{"formula": "surface-hydroxylated bixbyite-structured In2O3(111) bearing 3.4 bridge-bonded OH per nm²", "case": "surface In atom (bonded to 5 O, and to F of the adsorbate; 1.7 Å below the adsorbate-free surface's top heavy atom) beside reacted HF (split into F (on In) and H (on O)), at a coverage of 0.56/nm²", "xc": "r2SCAN+rVV10", "remark": "other products may be lower", "shortest In-O bond distance [Å]": 2.08, "distance from In to its farthest bonded O neighbor [Å]": 2.34, "length of the In-F bond to the adsorbed species [Å]": 2.06}